Task: estimate the r2SCAN+rVV10 result for NaLi5MgTe4 in Cmcm.
Answer: electron band mass 0.37 m_0

Q: What does r²SCAN give for interstitial C in CaNi4Ge2 in I4/mcm?
A: The Eb of one added C atom is -1.63 eV, the V(host + one C atom) − V(host) is 11.6 Å3 and the total magnetic moment of the cell with one extra C atom relative to the pristine cell is 0.00 Bohr magnetons.

Q: What does HSE06 give for CaYAlTiO6 in P-1?
A: The theoretical smallest direct gap is 4.97 eV and the bandgap calculated with spin–orbit coupling (SOC) is 4.96 eV.

Q: What does r2SCAN+rVV10 give for Hg6SiAs2Te2F6 in P3m1?
A: The volume per atom is 24.6 Å³/atom.

Task: estimate the r2SCAN+U+rVV10 result for VSbO5 in P21.
Answer: formation energy per atom -1.90 eV/atom

Q: What does r²SCAN give for KMg2V4Si8O24 in P2?
A: The formation energy per atom is -2.88 eV/atom.

Q: What does G0W0 with spin-orbit coupling give for Ba3Sn2As4 in P21/c?
A: The theoretical band gap is 1.41 eV.

Q: What does r²SCAN give for Tl2WO6 in P21/c (remark: no self-trapped carrier was found)?
A: The electron self-trapping energy is 0.00 eV.

Q: What does GGA-PBEsol give for Hf7B10N2 in P-6m2?
A: The volume per atom is 10.1 Å³/atom.

In experiments on CaC2 (I4/mmm), the density is 2.22 g/cm³ (C11 tetragonal).
Q: What does r²SCAN give for CaC2 in I4/mmm?
A: The density ρ is 2.23 g/cc and the cohesive energy of the solid is 5.91 eV/atom.

Q: What does r2SCAN+U give for CuNiVO4 in Cmcm?
A: The largest local moment is 1.69 Bohr magnetons, the magnetisation μ0M is 0.00 T and the min(E_non-FM) − EFM is -3 meV per magnetic atom.

Q: What does r2SCAN+rVV10 give for neutral V_Ge in BiGeTe3 in C2/m?
A: The vacancy-induced Δμ_tot is 0.00 Bohr magnetons.

Task: estimate the r²SCAN result for Hf26Fe in I23.
Answer: formation energy per atom 0.07 eV/atom

Task: estimate the r²SCAN result for GeOs4Te7 in R3.
Answer: formation energy per atom 0.01 eV/atom

Task: estimate the r²SCAN result for SrCa2N2 in C2/m.
Answer: volume per atom 20.1 Å³/atom

Task: estimate the r²SCAN result for LiLa2SbO6 in P21/c.
Answer: EST(h⁺) 0.64 eV and hole polaron level above the VBM 1.95 eV